Simulation summary

At the RPBE on rescaled r2SCAN geometries level, an extra F atom in amorphous Al60Ti40 (mean over cells, most stable site half filled in equilibrium with ideal F2 gas) (remark: not checked against measurements; a learned potential made the glass) shows a log10 of the gas pressure in bar (25 °C) of -94.0, a log10 of the gas pressure in bar (100 °C) of -73.3 and a log10 of the gas pressure in bar (400 °C) of -36.7.